Within DFT (r2SCAN), CuPd₆Sr₂ [R3̄m, No. 166] is found to have an E_form of -0.40 eV per atom.

NiHgSe₂ [I4/mcm, No. 140] was studied in r²SCAN+rVV10, where its E_form equals -0.11 eV per atom.

Rh₂Mg₃H₁₂ [Pn3̄, No. 201] was studied in DFT (r2SCAN), where its E_form equals -0.32 eV per atom.

Within DFT (r2SCAN), Cs5Li3Al6TiF30 [Cm] is found to have an E_form of -3.65 eV per atom.

Within DFT (r2SCAN), InScN [P4₂/m, No. 84] is found to have an E_form of -0.95 eV per atom.

MnCeCl₆ [P4₂nm, No. 102] was studied in r²SCAN+U, where its E_form equals -1.95 eV per atom.

ZrCa₃O₅ [P6₃/mmc, No. 194] was studied in DFT (r2SCAN), where its E_form equals -3.22 eV per atom.

Within r²SCAN+U, Fe₂MgCaO₅ [Cmcm, No. 63] is found to have an E_form of -2.36 eV per atom.

BiPd₂Sc₅ [I4/mcm, No. 140] was studied in DFT (r2SCAN), where its E_form equals -0.69 eV per atom.

Within DFT (r2SCAN), MgS [F-43m] is found to have an E_form of -1.65 eV per atom. Experimentally, MgS (Fm-3m) has a formation enthalpy of -1.793 eV/atom (298.15 K).

Sc₂O₅Se [P2₁/c, No. 14] (no spin) was studied in r²SCAN+rVV10, where its E_form equals -2.68 eV per atom.

Within DFT (r2SCAN), orthorhombic trizirconium tetranitride is found to have an E_form of -1.64 eV per atom.

Within DFT (r2SCAN), IrCa₃O₅ [C2/c, No. 15] is found to have an E_form of -2.40 eV per atom.

BiSr₄SbTe [I2₁2₁2₁, No. 24] was studied in r²SCAN+rVV10, where its E_form equals -1.46 eV per atom.

AlTi₂Ho [P1̄, No. 2] (no spin) was studied in DFT (r2SCAN), where its E_form equals -0.22 eV per atom.

Within DFT (r2SCAN), AlCr₂Ti₄C₅ [P6₃/mmc, No. 194] is found to have an E_form of -0.70 eV per atom.

Within r²SCAN+rVV10, ordered Hg₀.₂₅Cd₀.₇₅S [Pm3̄m, No. 221] is found to have an E_form of -0.58 eV per atom.

SnCu₃BiS₄ [Pbca, No. 61] was studied in r²SCAN+rVV10, where its E_form equals -0.35 eV per atom.

Within r²SCAN0, beryllium difluoride [C2/c, No. 15] is found to have an E_form of -3.60 eV per atom. When BeF2 (tetragonal) is measured, the formation enthalpy is -1035 kJ/mol.

Within DFT (r2SCAN), Ni2TaSi [P63/mmc] is found to have an E_form of -0.54 eV per atom.

ZrTa4Mn5 [R-3m] was studied in DFT (r2SCAN), where its E_form equals -0.07 eV per atom.

Within hybrid DFT (HSE06), FeMnF₆ [C2/c, No. 15] is found to have an E_form of -2.70 eV per atom.

Within DFT (r2SCAN), Au₅Ru₃ [P4/mmm, No. 123] is found to have an E_form of 0.34 eV per atom.

BiSbS₃ [R3m, No. 160] was studied in r²SCAN+rVV10, where its E_form equals -0.33 eV per atom.

Ga₂GeO₅ [Cmcm, No. 63] was studied in DFT (r2SCAN), where its E_form equals -1.93 eV per atom.

Within r²SCAN+rVV10, Cu4AuPO4 [P-1] is found to have an E_form of -1.02 eV per atom.

TaScO₃S [P1̄, No. 2] was studied in r²SCAN+rVV10, where its E_form equals -2.97 eV per atom.

Within DFT (r2SCAN), Co₂NaSe₂ [I4/mmm, No. 139] is found to have an E_form of -0.51 eV per atom.

Within DFT (r2SCAN), LiYbAlF6 [P-31c] is found to have an E_form of -3.79 eV per atom.

Within DFT (r2SCAN), GaIrMn₄ [Amm2, No. 38] is found to have an E_form of -0.32 eV per atom.

Within r²SCAN+U, NiTl₂GeO₅ [P1̄, No. 2] is found to have an E_form of -1.27 eV per atom.

Tb₄Nd₂O₉ [P2/m, No. 10] was studied in DFT (r2SCAN), where its E_form equals -3.75 eV per atom.